Simulation summary

r2SCAN gives H interstitial near the amorphous La<sub>2</sub>O<sub>3</sub>/amorphous SiO<sub>2</sub> interface (5.5 Å into the amorphous La2O3 from interface 1, bonded to 1 La + 1 O at charge +2, bonded to 4 La at charge -1) (remark: one site in one model; a metastable level in HSE06; the glass itself may hold the carrier; includes a wider rearrangement of the stack; the H stays a proton, with its electrons on the stack's own atoms; not converged with the cell's size; its depth differs with its charge; the same calculation in HSE06 missed its lab check) a Fermi level above the amorphous La<sub>2</sub>O<sub>3</sub> VBM at which charge states +1 and 0 have equal formation energy of 3.69 eV.